Simulation summary

Crystal  Symmetry  System  Theory  Result
Al2GaP3  #157  (10-10)-oriented surface, 5.8 Å slab  r2SCAN  electron affinity 4.42 eV
Ca3Sr2Ba  #123  (110)-oriented surface, 9.7 Å slab  r2SCAN  mean distance to the nearest neighbour 3.898 Å; shortest distance between two atoms 3.847 Å
ZnCd5S5Te  #8  arsenic incorporated on the sulfur sublattice (AsS) (site 3 of 5), sublattice concentration 1/15  r²SCAN+D3(BJ)-ATM  calculated widest gap near the Fermi level 0.964 eV; calculated gap between filled and empty levels 0.000 eV
ZrNb2CN2  P-3m1  (10-10) surface, 5.5 Å film  r2SCAN  surface energy 2.44 J/m²
Zn2CdSeTe2  #119  (100)-oriented surface, 8.6 Å slab  HSEsol  ionization potential 5.76 eV
B1 HfC  -  fluorine incorporated on the carbon sublattice (FC), doped with 12.5% fluorine  HSE06  density of states within about 0.4 eV of the Fermi level 0.191 states/eV per atom
Sr3SiO5  #130  hydrogen incorporated on the oxygen sublattice (HO) (5-fold site), sublattice concentration 1/20  SevenNet-0 (machine-learned potential)  substitution energy 4.17 eV
ScLa4  #139  (110)-oriented surface, 10.2 Å slab  r2SCAN  density of states within about 0.2 eV of the Fermi level 1.699 states/eV per atom